First-principles data

Task: estimate the DFT-PBEsol result for tetragonal CdZnS$_{2}$ (P-4m2, No. 115) (+2.4% biaxial strain parallel to (001)).
Answer: volume 22.1 Å³ per atom

Q: What does optB88-vdW give for AlBAs2 (P-4m2) (+0.5% uniaxial strain along [100])?
A: The energy relative to the unstrained cell is 0.226 meV/atom and the uniaxial stress, positive in tension is 0.769 GPa.

Measurements on unstrained CoAl (Pm-3m) find a density of 6.1 g/cm³.
Task: estimate the DFT-PBEsol result for B2 cobalt aluminide (Pm-3m, No. 221) (uniaxial [110] strain of +0.75%).
Answer: density 6.318 g/cm³, mean distance to the nearest neighbour 2.441 Å, shortest distance from Co to its first shell of neighbours 2.441 Å, longest distance from Co to its first shell of neighbours 2.454 Å and mean transverse strain -0.160 %

Task: estimate the DFT-PBE result for rhombohedral calcium cyanamide (CaCN$_{2}$) (R-3m, No. 166) (pressure: 8 GPa).
Answer: electron effective mass 0.77 electron masses